Calculations on an O atom (bonded to 2 In and 1 Ga at 1.85 to 2.24 Å) in a-In-Ga-O (cation ratio In:Ga = 3:1) (defect-free, melt-quenched sample 5) with r2SCAN with semicore states (remark: such values missed their lab check; a learned potential made the glass) yield a quadrupole coupling C_Q of ¹⁷O of 4.98 MHz.
With HSE06 at r2SCAN's lattice, we obtain for a pair made of a tin substitutional on indium and a beryllium substitutional on indium in zinc blende InP (charge 0, Cs symmetry, local vibrational mode: the highest of 6) a harmonic wavenumber (64-site cell, one k-point) of 470 cm-1.
Calculations on a pair made of a nitrogen substitutional on oxygen and a fluorine substitutional on oxygen in monoclinic ZrO₂ (charge -1, spin 1/2, on the O site with 4 Zr at a mean 2.21 Å and the O site with 3 Zr at a mean 2.09 Å, about C1 symmetry, nucleus: Zr with 7 O at 2.05 to 2.30 Å, 3.3 Å from the atom with the most spin) with DD-PBE0 on HSE06 geometries (remark: hardly checked against measurements for such a metal; the orbital term is left out, and may be large; the isotropic part lacks core polarization) yield an axial ⁹¹Zr hyperfine coupling b (A∥ = a + 2b) of -1.95 MHz.
Calculations on the band of the C-C stretch of CH bonded to two C and Hf (mixed with the bend of CH bonded to two C and Hf; the higher in wavenumber of 2 such; 4 modes per cell) at the reacting site after the step O-Hf(C5H5)2Cl* + H2O → O-Hf(C5H5)2(OH)* + HCl (earlier: HfCp2Cl2 binds at O-H and loses Cl as HCl) on SiO₂(101) (α-cristobalite, 4.9 single silanols/nm²) (1.6 nm² supercell) with rev-vdW-DF2 (remark: the product may have lower forms) yield a mean length of the stretching bonds of 1.421 Å.
Calculations on initially bare Ir(100), after adsorbing 13.6 N per nm² (1.18 nm² cell) with r2SCAN+rVV10 (remark: a rebuilt layer, which a real surface needn't reach; this method missed its lab check on level shifts) yield a work function of 5.61 eV and a change in work function from the unmodified surface of -0.13 eV.
Calculations on a pair made of a missing gallium atom and a sulfur substitutional on arsenic in zinc blende GaAs (charge 0, spin 1, about Cs symmetry, nucleus: As with 4 Ga at 2.45 to 2.48 Å, 4.09 Å from the atom with the most spin, mean of 2 alike) with r2SCAN on HSE06 geometries (remark: the ground state is unsure; the isotropic part lacks core polarization; in a test radical the isotropic part was over 25% off the all-electron value) yield an isotropic ⁷⁵As hyperfine coupling a of 11.0 MHz and an axial ⁷⁵As hyperfine coupling b (A∥ = a + 2b) of 9.17 MHz.
Calculations on Pca2₁ Hf₀.₇₅Zr₀.₂₅O₂ with 6.25% Sc on cation sites, compensated by vacancies on 1.56% of O sites (0 GPa, one Hf₂₃Zr₇Sc₂O₆₃ quasirandom supercell, spatially uniform +P to −P switching, tetragonal pathway) with r2SCAN+rVV10 (remark: not checked against measurements) yield a switching barrier of 56.3 meV per formula unit, an energy of the reversed state relative to the start, with the dopants left in place of 6.0 meV per formula unit and a spontaneous polarization (half the charge switched along c) of 50.3 μC/cm².
With PBEsol on HSE06 geometries, we obtain for Se on C's site in 4H-SiC (space group P63mc) (4H polytype, charge +1, spin 1/2, on the hexagonal site of C, about Cs symmetry, nucleus: C with 4 Si at 1.84 to 1.89 Å, 1.84 Å from the atom with the most spin) an isotropic ¹³C hyperfine coupling a of 47.6 MHz, an axial ¹³C hyperfine coupling b (A∥ = a + 2b) of 0.77 MHz and a net spin on the atom (in its Voronoi cell) of 0.027 electrons.
Calculations on the gas-phase ion-pair formation e⁻ + HfI(NMe2)2 → HfI(NMe2)⁻ + NMe2⁺ (rearranged) + e⁻ with PBE0-D3(BJ)//ωB97X-D3(BJ) (remark: not checked against measurements) yield a thermochemical threshold energy at 0 K of 9.10 eV.
Calculations on the vapor-phase ligand metathesis of GaH(C₂H₅)₂ with BH₃ giving GaH₂(C₂H₅) and BH₂CH₂CH₃ with ωB97M-V//ωB97X-D3(BJ) (remark: not checked against measurements) yield a reaction enthalpy at 298 K of -30.9 kJ/mol, a Gibbs energy of reaction at 100 °C and 1 bar of -42.9 kJ/mol, a Gibbs energy of reaction at 200 °C and 1 bar of -46.7 kJ/mol, a Gibbs energy of reaction at 300 °C and 1 bar of -50.6 kJ/mol and a Gibbs energy of reaction at 400 °C and 1 bar of -54.6 kJ/mol.
Calculations on the reaction Al(Me-amd)(C2H5)2* → Al(Me-amd)(C2H5)* + C2H5* on Al/Cu-terminated θ-CuAl2(101) (Me-amd: N,N'-dimethylacetamidinate) with rev-vdW-DF2 (remark: this method missed its lab check) yield an activation barrier from the adsorbed reactant of 0.30 eV and an energy of the transition state relative to the gas-phase reactant of -1.17 eV.
Calculations on atomic P on the Al-terminated NiAl(100) surface (1.5 P atoms/nm², most stable site) with rev-vdW-DF2 (remark: this method missed its lab check on pure metals; the clean slab may be magnetic) yield an adsorption energy (P taken from gaseous PH3 minus 3/2 H2, negative if exothermic) of -1.98 eV.
With HSE06 on r2SCAN geometries, we obtain for an O atom (bonded to 3 Ga; 2.57 Å from the defect) at an O vacancy holding one H (charge -1; as H on metal; the missing O was bonded to 3 Ga; nearest metals Ga at 1.7 Å, Ga at 1.8 Å, Ga at 2.2 Å, In at 3.2 Å and Ga at 3.4 Å) in amorphous In-Ga oxide (In:Ga = 1:5) (remark: such values missed their lab check; a learned potential made the glass; metals trap two of the electrons, and in HSE06 such forms are almost never as stable as charge +1) a quadrupole coupling C_Q of ¹⁷O of 6.72 MHz.
With r2SCAN+rVV10 on r2SCAN geometries, we obtain for (111) cleavage of PbS (space group #225) (split across an interplanar gap of 1.73 Å, exposing lead on one face and sulfur on the opposite face) (remark: not checked against measurements) a peak traction (in rigid separation, estimated at r2SCAN's peak opening) of 16.7 GPa.
With transition-state theory on r2SCAN+rVV10, we obtain for the etch step (*N)2(*NH)SiF + HF(g) → (*N)(*NH)SiF2 + *NH (HF breaking the Si-N back bond (to *N)) on amorphous Si₃N₄ with NH₂ and NH surface densities of 4.3 and 4.3 nm⁻² (Si site with initial bond lengths Si-F 1.61 Å and Si-N 1.70, 1.78, 1.82 Å, breaking the 1.78 Å bond, 1.16 nm² cell) (remark: this method missed its lab check on barriers; a higher saddle may lie on the way; a proton is already shared or passed in the adsorbed state; its edge-sharing tetrahedra may be unusually reactive; one patch of a glass that a learned potential made; one site of one small amorphous model; the surface is metastable, as it has a lower form) a log10 of the rate constant of crossing the barrier in s⁻¹ (from the adsorbed state, 25 °C) of -11.4, a log10 of the rate constant of crossing the barrier in s⁻¹ (from the adsorbed state, 250 °C) of -1.0 and a log10 of the rate constant of crossing the barrier in s⁻¹ (from the adsorbed state, 600 °C) of 4.5.
With r2SCAN+rVV10 on rev-vdW-DF2 geometries, we obtain for an ordered monolayer of the phosphonic acid C18H39O3P (R-PO(OH)2 → RPO3H* + ½ H2, R = octadecyl) on clean Pd(111) single-crystal surface (remark: not checked against measurements; r2SCAN+rVV10's magnetism here may be an artefact; a small difference, which magnifies errors; at one density or more, without spin, though the layer may be magnetic) a reaction energy per added molecule (on going from 3.81 to 4.36 per nm², negative if favourable) of -2.3 eV and a reaction energy per added molecule (on going from 4.36 to 5.09 per nm², negative if favourable) of -1.3 eV.